{"formula": "Cu(hfac)2 adsorbed on Al-terminated θ-CuAl2(001) precovered with 3.8 C2H5 per nm²", "case": "1.83 nm² cell, hfac: hexafluoroacetylacetonate", "xc": "rev-vdW-DF2", "remark": "the surface itself rearranges", "longest O-C bond length within the adsorbate [Å]": 1.49, "longest C-C bond length within the adsorbate [Å]": 1.52, "longest C-F bond length within the adsorbate [Å]": 1.42}